DFT results

PBE0-D3(BJ)//ωB97X-D3(BJ) run on the gas-phase dissociative ionization e⁻ + nBu → CH3CH2CH2CH + H⁺ + 2 e⁻, parent molecule: butyl radical (remark: not checked against measurements; a ground state's spin is unsure) finished: thermochemical threshold at 0 K = 18.12 eV
PBE0-D3(BJ)//ωB97X-D3(BJ) run on gas-phase dissociative electron attachment e⁻ + MoCpH → MoCp + H⁻ (remark: not checked against measurements; a ground state's spin is unsure) finished: thermochemical threshold at 0 K = 2.41 eV
B2GP-PLYP-D3(BJ)//ωB97X-D3(BJ) run on gas-phase dissociative electron attachment e⁻ + SiH3(NEt2) → SiH3 + NEt2⁻ (remark: not checked against measurements) finished: thermochemical threshold at 0 K = 3.08 eV
CCSD(T)//ωB97X-D3(BJ) run on gas-phase dissociative ionization e⁻ + SiH2(nBu) → SiH(nBu) + H⁺ + 2 e⁻ (remark: not checked against measurements) finished: thermochemical threshold at 0 K = 16.46 eV
r²SCAN-D4//ωB97X-D3(BJ) run on gas-phase dissociative ionization e⁻ + B(O)Me → BMe + O⁺ + 2 e⁻ (remark: not checked against measurements) finished: thermochemical threshold at 0 K = 23.14 eV
PBE0-D3(BJ)//ωB97X-D3(BJ) run on polar dissociation of an isolated InF₂(OH) molecule to InF(OH)⁺ and F⁻ by electron impact (remark: not checked against measurements) finished: thermochemical threshold at 0 K = 9.41 eV
B2GP-PLYP-D3(BJ)//ωB97X-D3(BJ) run on the gas-phase dissociative ionization e⁻ + WO(OH) → WO⁺ + OH + 2 e⁻ (remark: not checked against measurements) finished: thermochemical threshold at 0 K = 12.70 eV
B2GP-PLYP-D3(BJ)//ωB97X-D3(BJ) run on dissociative electron capture by gaseous Si(CF₃)F₂ to give Si(CF₃)F⁻ and atomic fluorine (remark: not checked against measurements) finished: thermochemical threshold at 0 K = 3.65 eV
r²SCAN-D4//ωB97X-D3(BJ) run on gas-phase electron-impact dissociative ionization PtH + e⁻ → Pt⁺ + H + 2e⁻ (remark: not checked against measurements) finished: thermochemical threshold at 0 K = 12.72 eV
PBE0-D3(BJ)//ωB97X-D3(BJ) run on ionizing electron–ZnCl₂(PH₃) collision producing ZnCl₂ + PH₃⁺ + 2e in the gas phase (remark: not checked against measurements) finished: thermochemical threshold at 0 K = 10.18 eV
ωB97M-V//ωB97X-D3(BJ) run on dissociative electron capture by gaseous AlH(PH₃) to give Al(PH₃)⁻ and atomic hydrogen (remark: not checked against measurements) finished: thermochemical threshold at 0 K = 2.75 eV
CCSD(T)//ωB97X-D3(BJ) run on gas-phase reaction of Li(O₂CH) with a free electron to produce Li and the O₂CH⁻ anion (remark: not checked against measurements) finished: thermochemical threshold at 0 K = 1.89 eV
CCSD(T)//ωB97X-D3(BJ) run on dissociative electron capture by gaseous CF₂ClCF₂Cl to form atomic chlorine and CF₂ClCF₂⁻ (a loose cluster of fragments), parent molecule: 1,2-dichlorotetrafluoroethane (remark: not checked against measurements) finished: thermochemical threshold at 0 K = 1.11 eV
PBE0-D3(BJ)//ωB97X-D3(BJ) run on dissociative electron capture by gaseous CoF₂ to give CoF⁻ and atomic fluorine (remark: not checked against measurements) finished: thermochemical threshold at 0 K = 3.81 eV
B2GP-PLYP-D3(BJ)//ωB97X-D3(BJ) run on the gas-phase dissociative electron attachment e⁻ + TiF(NH2) → TiF + NH2⁻ (remark: not checked against measurements) finished: thermochemical threshold at 0 K = 3.40 eV
ωB97M-V//ωB97X-D3(BJ) run on gas-phase dissociative ionization e⁻ + Ni(CO)3(CNMe) → Ni(CO)3 + CNMe⁺ + 2 e⁻, CNMe: methyl isocyanide (remark: not checked against measurements) finished: thermochemical threshold at 0 K = 12.53 eV
PBE0-D3(BJ)//ωB97X-D3(BJ) run on polar dissociation of an isolated YCl₂(NCO) molecule to YCl(NCO)⁺ and Cl⁻ by electron impact (remark: not checked against measurements) finished: thermochemical threshold at 0 K = 8.16 eV
CCSD(T)//ωB97X-D3(BJ) run on ionizing collision of an electron with a free RuH₂(CO)₂ molecule producing RuH(CO)₂ + H⁺ + 2e (remark: not checked against measurements) finished: thermochemical threshold at 0 K = 16.63 eV
CCSD(T)//ωB97X-D3(BJ) run on the gas-phase dissociative electron attachment e⁻ + SiMe2(OMe) → SiMe2 + OCH3⁻ (remark: not checked against measurements) finished: thermochemical threshold at 0 K = 2.23 eV
B2GP-PLYP-D3(BJ)//ωB97X-D3(BJ) run on the gas-phase dissociative electron attachment e⁻ + InMe2(dmae) → InMe2⁻ + dmae, dmae: 2-dimethylaminoethoxo (remark: not checked against measurements) finished: thermochemical threshold at 0 K = 2.99 eV
ωB97M-V//ωB97X-D3(BJ) run on dissociative electron attachment to gas-phase Ga(NH₂)₃ forming NH₂⁻ and Ga(NH₂)₂ (remark: not checked against measurements) finished: thermochemical threshold at 0 K = 3.15 eV
CCSD(T)//ωB97X-D3(BJ) run on the gas-phase dissociative electron attachment e⁻ + SiHCl2I → SiHClI + Cl⁻ (remark: not checked against measurements) finished: thermochemical threshold at 0 K = 1.06 eV
r²SCAN-D4//ωB97X-D3(BJ) run on polar dissociation of an isolated WO(NH₂) molecule to W(NH₂)⁺ and O⁻ by electron impact (remark: not checked against measurements) finished: thermochemical threshold at 0 K = 12.86 eV
B2GP-PLYP-D3(BJ)//ωB97X-D3(BJ) run on gas-phase electron-impact dissociative ionization e + GaCl(NH₃) → Ga(NH₃)⁺ + Cl + 2e (remark: not checked against measurements) finished: thermochemical threshold at 0 K = 9.71 eV